When gaseous VOBr (name: bromooxovanadium) is calculated with binary-encounter-Bethe (BEB) theory on G0W0 levels//ωB97X-D3(BJ) (remark: not checked against measurements), the electron-impact ionization rate constant (Maxwellian EEDF, Te = 2 eV) is 3.2e-16 m³/s, the electron-impact ionization rate constant (Maxwellian EEDF, Te = 3 eV) is 2.6e-15 m³/s, the electron-impact ionization rate constant (Maxwellian EEDF, Te = 5 eV) is 1.6e-14 m³/s and the electron-impact ionization rate constant (Maxwellian EEDF, Te = 10 eV) is 7.4e-14 m³/s.
When gaseous Si(SiH3)Cl (name: chloro(silyl)silicon) is calculated with binary-encounter-Bethe (BEB) theory on G0W0 levels//ωB97X-D3(BJ) (remark: not checked against measurements), the electron-impact ionization rate constant (Maxwellian EEDF, Te = 2 eV) is 5.5e-16 m³/s, the electron-impact ionization rate constant (Maxwellian EEDF, Te = 3 eV) is 3.8e-15 m³/s, the electron-impact ionization rate constant (Maxwellian EEDF, Te = 5 eV) is 2.2e-14 m³/s and the electron-impact ionization rate constant (Maxwellian EEDF, Te = 10 eV) is 1e-13 m³/s.
We ran binary-encounter-Bethe (BEB) theory on G0W0 levels//ωB97X-D3(BJ) on gaseous TaFCl (name: chlorofluorotantalum) (remark: not checked against measurements; a ground state's spin is unsure) and found that its electron-impact ionization rate constant (Maxwellian EEDF, Te = 2 eV) is 5.6e-16 m³/s, its electron-impact ionization rate constant (Maxwellian EEDF, Te = 3 eV) is 3.5e-15 m³/s, its electron-impact ionization rate constant (Maxwellian EEDF, Te = 5 eV) is 1.8e-14 m³/s and its electron-impact ionization rate constant (Maxwellian EEDF, Te = 10 eV) is 8e-14 m³/s.
When gaseous ZrCl(OMe)3 (name: chlorotrimethoxozirconium) is calculated with binary-encounter-Bethe (BEB) theory on G0W0 levels//ωB97X-D3(BJ) (remark: not checked against measurements), the electron-impact ionization rate constant (Maxwellian EEDF, Te = 2 eV) is 4.5e-16 m³/s, the electron-impact ionization rate constant (Maxwellian EEDF, Te = 3 eV) is 4.1e-15 m³/s, the electron-impact ionization rate constant (Maxwellian EEDF, Te = 5 eV) is 2.8e-14 m³/s and the electron-impact ionization rate constant (Maxwellian EEDF, Te = 10 eV) is 1.5e-13 m³/s.
When gaseous InMe2(GeH3) (name: (germyl)dimethylindium) is calculated with binary-encounter-Bethe (BEB) theory on G0W0 levels//ωB97X-D3(BJ) (remark: not checked against measurements), the electron-impact ionization rate constant (Maxwellian EEDF, Te = 2 eV) is 6.2e-16 m³/s, the electron-impact ionization rate constant (Maxwellian EEDF, Te = 3 eV) is 4.5e-15 m³/s, the electron-impact ionization rate constant (Maxwellian EEDF, Te = 5 eV) is 2.7e-14 m³/s and the electron-impact ionization rate constant (Maxwellian EEDF, Te = 10 eV) is 1.3e-13 m³/s.
We ran binary-encounter-Bethe (BEB) theory on G0W0 levels//ωB97X-D3(BJ) on gaseous SbCl4 (name: antimony tetrachloride) (remark: not checked against measurements) and found that its electron-impact ionization rate constant (Maxwellian EEDF, Te = 2 eV) is 3.5e-16 m³/s, its electron-impact ionization rate constant (Maxwellian EEDF, Te = 3 eV) is 3.3e-15 m³/s, its electron-impact ionization rate constant (Maxwellian EEDF, Te = 5 eV) is 2.4e-14 m³/s and its electron-impact ionization rate constant (Maxwellian EEDF, Te = 10 eV) is 1.3e-13 m³/s.
When gaseous Sc(MeCp)3 (name: tris(methylcyclopentadienyl)scandium) is calculated with binary-encounter-Bethe (BEB) theory on G0W0 levels//ωB97X-D3(BJ) (remark: not checked against measurements), the electron-impact ionization rate constant (Maxwellian EEDF, Te = 2 eV) is 3e-15 m³/s, the electron-impact ionization rate constant (Maxwellian EEDF, Te = 3 eV) is 1.7e-14 m³/s, the electron-impact ionization rate constant (Maxwellian EEDF, Te = 5 eV) is 8.7e-14 m³/s and the electron-impact ionization rate constant (Maxwellian EEDF, Te = 10 eV) is 3.9e-13 m³/s.
When gaseous ZnCl2(OMe2) (name: dichloro(dimethyl ether)zinc) is calculated with binary-encounter-Bethe (BEB) theory on G0W0 levels//ωB97X-D3(BJ) (remark: not checked against measurements), the electron-impact ionization rate constant (Maxwellian EEDF, Te = 2 eV) is 3.1e-16 m³/s, the electron-impact ionization rate constant (Maxwellian EEDF, Te = 3 eV) is 2.9e-15 m³/s, the electron-impact ionization rate constant (Maxwellian EEDF, Te = 5 eV) is 2e-14 m³/s and the electron-impact ionization rate constant (Maxwellian EEDF, Te = 10 eV) is 1.1e-13 m³/s.
We ran binary-encounter-Bethe (BEB) theory on Hartree-Fock orbitals with an ωB97M-V threshold on gaseous NbF2Cl3 (name: trichlorodifluoroniobium) (remark: not checked against measurements) and found that its electron-impact ionization rate constant (Maxwellian EEDF, Te = 2 eV) is 1.1e-16 m³/s.
When gaseous SeI2 (name: selenium diiodide) is calculated with binary-encounter-Bethe (BEB) theory on G0W0 levels//ωB97X-D3(BJ) (remark: not checked against measurements), the electron-impact ionization rate constant (Maxwellian EEDF, Te = 2 eV) is 9.9e-16 m³/s, the electron-impact ionization rate constant (Maxwellian EEDF, Te = 3 eV) is 6.6e-15 m³/s, the electron-impact ionization rate constant (Maxwellian EEDF, Te = 5 eV) is 3.5e-14 m³/s and the electron-impact ionization rate constant (Maxwellian EEDF, Te = 10 eV) is 1.5e-13 m³/s.
When gaseous AlMe2(NEtMe) (name: (ethylmethylamido)dimethylaluminium) is calculated with binary-encounter-Bethe (BEB) theory on G0W0 levels//ωB97X-D3(BJ) (remark: not checked against measurements), the electron-impact ionization rate constant (Maxwellian EEDF, Te = 2 eV) is 6.1e-16 m³/s, the electron-impact ionization rate constant (Maxwellian EEDF, Te = 3 eV) is 4.7e-15 m³/s, the electron-impact ionization rate constant (Maxwellian EEDF, Te = 5 eV) is 3e-14 m³/s and the electron-impact ionization rate constant (Maxwellian EEDF, Te = 10 eV) is 1.5e-13 m³/s.
When gaseous TiCl4(OMe2) (name: tetrachloro(dimethyl ether)titanium) is calculated with binary-encounter-Bethe (BEB) theory on G0W0 levels//ωB97X-D3(BJ) (remark: not checked against measurements), the electron-impact ionization rate constant (Maxwellian EEDF, Te = 2 eV) is 4.4e-16 m³/s, the electron-impact ionization rate constant (Maxwellian EEDF, Te = 3 eV) is 4.3e-15 m³/s, the electron-impact ionization rate constant (Maxwellian EEDF, Te = 5 eV) is 3.1e-14 m³/s and the electron-impact ionization rate constant (Maxwellian EEDF, Te = 10 eV) is 1.7e-13 m³/s.
When gaseous SiF3(NHMe) (name: trifluoro(methylamino)silane) is calculated with binary-encounter-Bethe (BEB) theory on G0W0 levels//ωB97X-D3(BJ) (remark: not checked against measurements), the electron-impact ionization rate constant (Maxwellian EEDF, Te = 2 eV) is 8.8e-17 m³/s, the electron-impact ionization rate constant (Maxwellian EEDF, Te = 3 eV) is 9.1e-16 m³/s, the electron-impact ionization rate constant (Maxwellian EEDF, Te = 5 eV) is 7.8e-15 m³/s and the electron-impact ionization rate constant (Maxwellian EEDF, Te = 10 eV) is 5.3e-14 m³/s.
When gaseous LuOF (name: fluorooxolutetium) is calculated with binary-encounter-Bethe (BEB) theory on G0W0 levels//ωB97X-D3(BJ) (remark: not checked against measurements), the electron-impact ionization rate constant (Maxwellian EEDF, Te = 2 eV) is 3.3e-16 m³/s, the electron-impact ionization rate constant (Maxwellian EEDF, Te = 3 eV) is 2.2e-15 m³/s, the electron-impact ionization rate constant (Maxwellian EEDF, Te = 5 eV) is 1.2e-14 m³/s and the electron-impact ionization rate constant (Maxwellian EEDF, Te = 10 eV) is 5.6e-14 m³/s.
When gaseous AlCl(NEt2) (name: chloro(diethylamido)aluminium) is calculated with binary-encounter-Bethe (BEB) theory on G0W0 levels//ωB97X-D3(BJ) (remark: not checked against measurements), the electron-impact ionization rate constant (Maxwellian EEDF, Te = 2 eV) is 7.4e-16 m³/s, the electron-impact ionization rate constant (Maxwellian EEDF, Te = 3 eV) is 5.2e-15 m³/s, the electron-impact ionization rate constant (Maxwellian EEDF, Te = 5 eV) is 3.1e-14 m³/s and the electron-impact ionization rate constant (Maxwellian EEDF, Te = 10 eV) is 1.5e-13 m³/s.
We ran binary-encounter-Bethe (BEB) theory on G0W0 levels//ωB97X-D3(BJ) on gaseous RuO2F2 (name: difluorodioxoruthenium) (remark: not checked against measurements) and found that its electron-impact ionization rate constant (Maxwellian EEDF, Te = 2 eV) is 5.6e-17 m³/s, its electron-impact ionization rate constant (Maxwellian EEDF, Te = 3 eV) is 7.1e-16 m³/s, its electron-impact ionization rate constant (Maxwellian EEDF, Te = 5 eV) is 6.7e-15 m³/s and its electron-impact ionization rate constant (Maxwellian EEDF, Te = 10 eV) is 4.6e-14 m³/s.
When gaseous SiH3(nPr) (name: propylsilane) is calculated with binary-encounter-Bethe (BEB) theory on G0W0 levels//ωB97X-D3(BJ) (remark: not checked against measurements), the electron-impact ionization rate constant (Maxwellian EEDF, Te = 2 eV) is 2.1e-16 m³/s, the electron-impact ionization rate constant (Maxwellian EEDF, Te = 3 eV) is 2.2e-15 m³/s, the electron-impact ionization rate constant (Maxwellian EEDF, Te = 5 eV) is 1.7e-14 m³/s and the electron-impact ionization rate constant (Maxwellian EEDF, Te = 10 eV) is 9.3e-14 m³/s.
When gaseous CoI(CO)3 (name: tricarbonyliodocobalt) is calculated with binary-encounter-Bethe (BEB) theory on Hartree-Fock orbitals with an ωB97M-V threshold (remark: not checked against measurements; its ionization threshold is unsure; a ground state's spin is unsure), the electron-impact ionization rate constant (Maxwellian EEDF, Te = 2 eV) is 1.2e-15 m³/s, the electron-impact ionization rate constant (Maxwellian EEDF, Te = 3 eV) is 6.7e-15 m³/s, the electron-impact ionization rate constant (Maxwellian EEDF, Te = 5 eV) is 3.1e-14 m³/s and the electron-impact ionization rate constant (Maxwellian EEDF, Te = 10 eV) is 1.3e-13 m³/s.
We ran binary-encounter-Bethe (BEB) theory on G0W0 levels//ωB97X-D3(BJ) on gaseous CuF(OH) (name: fluoro(hydroxo)copper) (remark: not checked against measurements) and found that its electron-impact ionization rate constant (Maxwellian EEDF, Te = 2 eV) is 4.9e-17 m³/s, its electron-impact ionization rate constant (Maxwellian EEDF, Te = 3 eV) is 5.8e-16 m³/s, its electron-impact ionization rate constant (Maxwellian EEDF, Te = 5 eV) is 5e-15 m³/s and its electron-impact ionization rate constant (Maxwellian EEDF, Te = 10 eV) is 3.2e-14 m³/s.
When gaseous GeH2(NMe2) (name: (dimethylamido)dihydridogermanium) is calculated with binary-encounter-Bethe (BEB) theory on G0W0 levels//ωB97X-D3(BJ) (remark: not checked against measurements), the electron-impact ionization rate constant (Maxwellian EEDF, Te = 2 eV) is 6.7e-16 m³/s, the electron-impact ionization rate constant (Maxwellian EEDF, Te = 3 eV) is 4.1e-15 m³/s, the electron-impact ionization rate constant (Maxwellian EEDF, Te = 5 eV) is 2.2e-14 m³/s and the electron-impact ionization rate constant (Maxwellian EEDF, Te = 10 eV) is 1e-13 m³/s.
When gaseous As(OMe)3 (name: trimethoxyarsine) is calculated with binary-encounter-Bethe (BEB) theory on G0W0 levels//ωB97X-D3(BJ) (remark: not checked against measurements), the electron-impact ionization rate constant (Maxwellian EEDF, Te = 2 eV) is 3.2e-16 m³/s, the electron-impact ionization rate constant (Maxwellian EEDF, Te = 3 eV) is 2.9e-15 m³/s, the electron-impact ionization rate constant (Maxwellian EEDF, Te = 5 eV) is 2e-14 m³/s and the electron-impact ionization rate constant (Maxwellian EEDF, Te = 10 eV) is 1.1e-13 m³/s.
We ran binary-encounter-Bethe (BEB) theory on G0W0 levels//ωB97X-D3(BJ) on gaseous AuF3 (name: gold trifluoride) (remark: not checked against measurements) and found that its electron-impact ionization rate constant (Maxwellian EEDF, Te = 2 eV) is 4.2e-17 m³/s, its electron-impact ionization rate constant (Maxwellian EEDF, Te = 3 eV) is 6e-16 m³/s, its electron-impact ionization rate constant (Maxwellian EEDF, Te = 5 eV) is 6e-15 m³/s and its electron-impact ionization rate constant (Maxwellian EEDF, Te = 10 eV) is 4.3e-14 m³/s.
We ran binary-encounter-Bethe (BEB) theory on G0W0 levels//ωB97X-D3(BJ) on gaseous Sn(NH2)2 (name: diamidotin) (remark: not checked against measurements) and found that its electron-impact ionization rate constant (Maxwellian EEDF, Te = 2 eV) is 5.8e-16 m³/s, its electron-impact ionization rate constant (Maxwellian EEDF, Te = 3 eV) is 3.8e-15 m³/s, its electron-impact ionization rate constant (Maxwellian EEDF, Te = 5 eV) is 2e-14 m³/s and its electron-impact ionization rate constant (Maxwellian EEDF, Te = 10 eV) is 8.7e-14 m³/s.
We ran binary-encounter-Bethe (BEB) theory on G0W0 levels//ωB97X-D3(BJ) on gaseous Mo(EtCp)(CO)(NO) (name: carbonyl(ethylcyclopentadienyl)(nitrosyl)molybdenum) (remark: not checked against measurements) and found that its electron-impact ionization rate constant (Maxwellian EEDF, Te = 2 eV) is 1.7e-15 m³/s, its electron-impact ionization rate constant (Maxwellian EEDF, Te = 3 eV) is 9.6e-15 m³/s, its electron-impact ionization rate constant (Maxwellian EEDF, Te = 5 eV) is 4.9e-14 m³/s and its electron-impact ionization rate constant (Maxwellian EEDF, Te = 10 eV) is 2.2e-13 m³/s.